First-principles data

At the HISS level, MoK2Cl4Br2 (I4/mmm, #139) shows a magnetic moment per atom of 0.22 Bohr magnetons per atom.
According to PBEsol+SOC, VScSi (P4/nmm, #129) (remark: doubtful: the run may have ended in a false, metastable or unconverged electronic or spin state) has a magnetic moment per atom of 0.00 Bohr magnetons per atom.